Calculated properties

| formula | case | functional | remark | shortest axis of the pseudocubic unit cell [Å] | middle pseudocubic lattice parameter [Å] | largest pseudocubic lattice parameter [Å] |
|---|---|---|---|---|---|---|
| antipolar orthorhombic (Pbca) HfO2 with Al on 3.12% of the cation sites, Gd on 3.12% of the cation sites and compensating vacancies on 1.56% of the O sites | stress-free, one quasi-random Hf30AlGdO63 cell | r2SCAN+rVV10 | not checked against measurements | 4.999 | 5.061 | 5.216 |
| Ga+Nb co-substituted Hf0.5Zr0.5O2 with the tetragonal P42/nmc structure (cation-site fractions: 12.5% Ga, 12.5% Nb) | stress-free, one quasi-random Hf12Zr12Ga4Nb4O64 cell | GGA-PBEsol | not checked against measurements; the tetragonal cell is distorted, and is tetragonal only on average | 5.015 | 5.028 | 5.253 |
| tetragonal (P42/nmc) phase of HfO2 doped with Sr on 6.25% of cation sites, with 3.12% of the O sites vacant for charge compensation | stress-free, one quasi-random Hf30Sr2O62 cell | r²SCAN | not checked against measurements; the tetragonal cell is distorted, and is tetragonal only on average | 5.103 | 5.121 | 5.171 |
| N-doped antipolar Pbca Hf0.5Zr0.5O2 (6.25% of anion sites) with charge-compensating vacancies on 3.12% of the O sites | stress-free, one quasi-random Hf16Zr16O58N4 cell | GGA-PBEsol | not checked against measurements | 5.021 | 5.091 | 5.200 |
| Si-doped t-Hf0.5Zr0.5O2 (P42/nmc) with 6.25% cation substitution and 3.12% of O sites vacant, the vacancies left uncompensated | stress-free, one quasi-random Hf15Zr15Si2O62 cell | HSE | not checked against measurements; the tetragonal cell is distorted, and is tetragonal only on average | 5.057 | 5.066 | 5.193 |
| non-polar orthorhombic (Pbcn) HfO2 with Ba on 3.12% of the cation sites and compensating vacancies on 1.56% of the O sites | clamped to the polar phase's (001) plane at -2% biaxial strain, in its own lowest orientation, one quasi-random Hf31BaO63 cell | GGA-PBEsol | not checked against measurements | 4.920 | 5.144 | 5.727 |
| tetragonal (P42/nmc) phase of HfO2 doped with Dy on 18.8% of cation sites, with 4.69% of the O sites vacant for charge compensation | stress-free, one quasi-random Hf26Dy6O61 cell | r²SCAN | not checked against measurements; the tetragonal cell is distorted, and is tetragonal only on average; nearer to cubic than to tetragonal | 5.125 | 5.133 | 5.160 |
| tetragonal (P42/nmc) phase of HfO2 doped with Gd on 12.5% of cation sites, with 3.12% of the O sites vacant for charge compensation | clamped to the polar phase's (001) plane at 0% biaxial strain, in its own lowest orientation, one quasi-random Hf28Gd4O62 cell | r²SCAN | not checked against measurements; the tetragonal cell is distorted, and is tetragonal only on average | 5.077 | 5.138 | 5.274 |
| Mg-doped antipolar orthorhombic Pbca ZrO2 with 3.12% Mg on the cation sites and 1.56% charge-compensating O vacancies on the O sites | stress-free, one quasi-random Zr31MgO63 cell | r²SCAN | not checked against measurements | 5.043 | 5.109 | 5.261 |
| polar o-HfO2 with 3.12% of the cations replaced by Sr and 1.56% of the O sites left vacant as compensation | clamped to the polar phase's (111) plane at 0% biaxial strain, in its own lowest orientation, one quasi-random Hf31SrO63 cell | r2SCAN+rVV10 | not checked against measurements | 5.024 | 5.066 | 5.243 |
| P42/nmc-phase ZrO2 with 3.12% La and 3.12% Ga cation substitution, compensated by vacancies on 1.56% of the O sites | stress-free, one quasi-random Zr30LaGaO63 cell | r²SCAN | not checked against measurements | 5.109 | 5.115 | 5.230 |
| O-deficient, Ga-doped monoclinic Hf0.5Zr0.5O2 (P21/c), 12.5% of cation sites holding Ga and 3.12% of O sites empty for charge neutrality | clamped to the polar phase's (111) plane at +2% biaxial strain, in its own lowest orientation, one quasi-random Hf14Zr14Ga4O62 cell | r2SCAN+rVV10 | not checked against measurements | 4.917 | 5.128 | 5.311 |
| O-deficient, Sc-doped monoclinic Hf0.5Zr0.5O2 (P21/c), 12.5% of cation sites holding Sc and 3.12% of O sites empty for charge neutrality | clamped to the polar phase's (001) plane at -2% biaxial strain, in its own lowest orientation, one quasi-random Hf14Zr14Sc4O62 cell | r²SCAN | not checked against measurements | 4.953 | 5.130 | 5.386 |
| polar orthorhombic (Pca21) Hf0.5Zr0.5O2 with La on 6.25% of the cation sites and compensating vacancies on 1.56% of the O sites | clamped to the polar phase's (001) plane at +3% biaxial strain, in its own lowest orientation, one quasi-random Hf15Zr15La2O63 cell | GGA-PBEsol | not checked against measurements | 4.974 | 5.212 | 5.429 |
| Ca-doped antipolar orthorhombic Pbca ZrO2 with 3.12% Ca on the cation sites and 1.56% charge-compensating O vacancies on the O sites | clamped to the polar phase's (001) plane at -2% biaxial strain, in its own lowest orientation, one quasi-random Zr31CaO63 cell | DFT-LDA | not checked against measurements | 4.920 | 5.110 | 5.225 |
| tetragonal (P42/nmc) phase of ZrO2 doped with Al on 18.8% of cation sites, with 4.69% of the O sites vacant for charge compensation | stress-free, one quasi-random Zr26Al6O61 cell | r2SCAN+rVV10 | not checked against measurements; the tetragonal cell is distorted, and is tetragonal only on average | 5.012 | 5.063 | 5.167 |